Task: estimate the r2SCAN result for the carbon-aluminum pair (CGe–AlGe) in diamond-cubic Ge (Fd-3m, no. 227) (at the measured lattice, charge -1, C3v symmetry, atom: the defect's Al, with 1 C and 3 Ge as neighbours).
Answer: on-site force constant along the stiffest axis (all other atoms fixed) 11.8 eV/Å², intermediate principal value of the onsite force-constant tensor Φii (all other atoms clamped) 9.31 eV/Å² and on-site force constant along the softest direction (all other atoms fixed) 9.30 eV/Å²

Task: estimate the r2SCAN with HSE06 band edges result for a substitutional manganese impurity at the strontium site (MnSr) in Aurivillius-phase Ta2Bi2SrO9 (Cmc21, no. 36) (at the chemical-potential limit giving the lowest formation energy, Δμ(Mn) = -2.02 eV, Δμ(Sr) = -5.01 eV (elemental references)) (remark: not checked against measurements).
Answer: formation energy in the +4 charge state with the Fermi level at the valence band maximum -3.18 eV, formation energy in the +3 charge state with the Fermi level at the valence band maximum -2.69 eV, formation energy in the +2 charge state with the Fermi level at the valence band maximum -1.90 eV, formation energy in the +1 charge state with the Fermi level at the valence band maximum -0.79 eV, formation energy in the 0 charge state with the Fermi level at the valence band maximum 1.08 eV and formation energy with the Fermi level at midgap 1.08 eV

Task: estimate the r2SCAN ΔSCF result for a vacancy of O next to interstitial H in α-quartz GeO2 (P3121) (charge -1, atom: O with 1 H at 0.97 Å, 2 Ge at 2.01 to 2.02 Å and 2 O at 2.52 to 2.53 Å, part of the defect) (remark: such values missed their lab check).
Answer: O 1s binding energy shift with respect to the pristine bulk -0.81 eV, O 1s initial-state CLS vs. defect-free bulk -0.81 eV and final-state relaxation contribution to the O 1s BE shift from the perfect-lattice value 0.00 eV

Q: What does r2SCAN+rVV10 give for formerly bare Cu2O(111) after exchanging 4.8 O per nm² for Cl at 2 Cl per O (in-plane supercell area: 1.24 nm2) (remark: a rebuilt layer, which a real surface needn't reach)?
A: The vacuum-referenced VBM of the slab's upper half is -5.89 eV and the E_CBM − E_vac for the slab's top half is -4.48 eV.

Task: estimate the ωB97X-D3(BJ) result for the gas-phase protolysis HfCl4 + (CH3)3CNH2 → Hf((CH3)3CNH)Cl3 + HCl.
Answer: distance between the newly bonded Hf and N atoms in the first product 1.99 Å, Mayer's bond order for the new hafnium-nitrogen bond in the first-listed product 1.21, Hf Hirshfeld charge (first product) 0.66 e, length of the new hydrogen–chlorine bond in the second reaction product 1.28 Å and Mayer bond order (MBO) of the newly formed H–Cl bond in the second product 0.99

Q: What does rev-vdW-DF2//r2SCAN+rVV10 give for the reaction O-H* + Sn(iPr)(NMe2)3 → O-Sn(iPr)(NMe2)2* + HNMe2 (first ligand exchange) on α-Al2O3(0001) bearing 15.3 bridging OH per nm² (hydroxylated) (computational cell spanning 1.37 nm^2) (remark: r2SCAN+rVV10 missed its lab check on barriers; includes a rearrangement after desorption; the saddle may be that of another motion)?
A: The overall activation energy (maximum energy increase from any state to any later state, including desorption) is 0.62 eV.

Task: estimate the HSE06 on r2SCAN geometries result for a Ga atom (bonded to 4 O; 2.92 Å from the defect) at interstitial H (charge -1; as a hydroxyl; nearest metals Ga at 2.4 Å, Ga at 2.6 Å, Ga at 2.8 Å, Ga at 2.9 Å and Ga at 3.1 Å) in amorphous Ga-Zn-O with Ga:Zn = 2:1 (remark: such values missed their lab check; a learned potential made the glass; metals trap two of the electrons; the sign means little, as η is near 1).
Answer: quadrupole interaction constant C_Q of the ⁷¹Ga nucleus 14.7 MHz

Task: estimate the r2SCAN result for an O atom (bonded to 1 Ga and 3 Zn at 1.88 to 2.01 Å) in amorphous Ga-Zn-O with Ga:Zn = 1:5 (melt-quench model no. 3, without defects) (remark: such values missed their lab check; a learned potential made the glass).
Answer: ¹⁷O QCC (C_Q) 1.49 MHz and EFG tensor asymmetry 0.59

Q: What does r2SCAN+rVV10 give for the etch step COF2(g) → COF (on 1 Hf and 1 O) + F (on 2 Hf), with the surface's O-Hf formed, and Hf-O and O-Hf parted (COF2 breaking its C-F bond) on amorphous HfO2 at zero adsorbate coverage (in-plane supercell area: 1.19 nm2) (remark: not checked against measurements; one patch of a glass that a learned potential made)?
A: The adsorption energy before reaction (negative if bound) is -1.18 eV and the reaction energy relative to the separated reactants is -2.99 eV.

Task: estimate the PBEsol result for the band of the Si-O stretch of OH bonded to Si (the lower in wavenumber of 2 such; one mode per cell) at the reacting site after the step Zn-O-H* + HfCl4 → Zn-O-HfCl3* + HCl (earlier: ZnMe2 binds at O-H and loses Me as CH4, then H2O replaces the grafted group's Me with OH, releasing CH4) on α-cristobalite SiO2(101) with a single-silanol density of 4.9 nm⁻² (slab model with a cell area of 1.6 nm²) (remark: the product may have lower forms).
Answer: mean bond length ⟨r⟩ of the stretching bonds 1.652 Å

Q: What does HSE06 give for interstitial O in amorphous In-Ga-Zn oxide (In:Ga:Zn = 10:1:1) (Fermi level at the conduction band minimum, against ½O2) (remark: a learned potential made the glass; not checked against measurements, and a related check on crystals missed)?
A: The std. dev. of formation energy over sites, q = 0 is 0.21 eV.

Task: estimate the r2SCAN result for a free-standing 0.61 nm diameter [010] nanowire of orthorhombic ruthenium silicide Ru2Si (Pnma, no. 62) (9-atom Ru6Si3 repeat unit) (remark: magnetic here, unlike the bulk, perhaps spuriously; a lower magnetic state may have been missed).
Answer: maximum atomic magnetic moment 1.60 μ_B, minimum local magnetic moment (negative if antiparallel to the largest) -0.03 μ_B and sum of local magnetic moments per 9-atom cell 4.44 μ_B

Task: estimate the HSE06 on r2SCAN geometries result for an O atom (bonded to 1 In, 1 Ga and 2 Zn; 3.53 Å from the defect) at an O vacancy holding two H (charge 0; as two H on metals; the missing O was bonded to 4 Zn; nearest metals Zn at 1.9 Å, Zn at 1.9 Å, Zn at 1.9 Å, Zn at 2.2 Å and Ga at 3.5 Å) in In-Ga-Zn oxide (amorphous, 5:1:6 metal atomic ratio) (remark: such values missed their lab check; a learned potential made the glass).
Answer: ¹⁷O QCC (C_Q) -4.08 MHz

Task: estimate the HSE06 + one-dimensional multiphonon theory result for vanadium (V, which isn't a vacancy) on La's site in hexagonal La2O3 (P-3m1) (net spin 0 μB at charge +2 and 1 μB at charge +1) (remark: from an extrapolated curve; other routes probably dominate; depends on where the coupling is taken; such values missed their lab check badly, and real capture can be far faster).
Answer: direct non-radiative multiphonon capture cross-section for electrons at 300 K, defect initially in charge state +2 2e-17 cm², direct non-radiative multiphonon capture cross-section for electrons at 150 K, defect initially in charge state +2 3.6e-18 cm², direct non-radiative multiphonon capture cross-section for electrons at 450 K, defect initially in charge state +2 9e-17 cm², direct multiphonon rate coefficient for electron capture at T = 300 K into the defect with initial charge q = +2 2.3e-10 cm³/s and Eσ for electron capture near 300 K, initial charge state q = +2 0.09 eV

Q: What does ωB97M-V//ωB97X-D3(BJ) give for the gas-phase formation of SnH4 and CH4 from SnH3(CH3) and H2 by protonolysis?
A: The transmission coefficient κ (Eckart tunneling, highest TS, 100 °C) is 1200, the transmission coefficient κ (Eckart tunneling, highest TS, 200 °C) is 12, the transmission coefficient κ (Eckart tunneling, highest TS, 300 °C) is 4 and the transmission coefficient κ (Eckart tunneling, highest TS, 400 °C) is 2.5.

Q: What does B3LYP-D4/C-PCM give for the fourth transition state in the aqueous cleavage of the Si-P bond of SiF3-PH2 (a cluster model of phosphorus-doped silicon) by HF2⁻ (3 further explicit waters, etchant at 1 mol/L, associative path; at this point: Si-P breaks)?
A: The internuclear distance of the scissile Si–P bond to the leaving group is 3.571 Å and the modulus of the imaginary frequency ωi is 48 cm-1.